Calculated properties

| formula | system | theory | remark | areal density of contacts from the film's O to the electrode's Ir [per nm²] | shortest length of contacts from the film's O to the electrode's Ir [Å] | mean length of contacts from the film's O to the electrode's Ir [Å] | areal density of contacts from the film's Hf to the electrode's O [per nm²] | shortest length of contacts from the film's Hf to the electrode's O [Å] | mean length of contacts from the film's Hf to the electrode's O [Å] |
|---|---|---|---|---|---|---|---|---|---|
| shorted capacitor of tetragonal (P42/nmc) Hf0.5Zr0.5O2 (100) between O-ended IrO2(100) electrodes | 8 cation planes thick, ordered alloy, clamped to the polar phase's lattice, pseudocubic indices, fourfold axis in the plane along the polar phase's long axis, rutile IrO2 strained to fit the film, abrupt single-domain model, at the narrower of its two interfaces | r2SCAN+rVV10 | not checked against measurements; an electrode reconstructed; the film reconstructed here | 8.8 | 1.96 | 2.01 | 3.8 | 1.99 | 2.10 |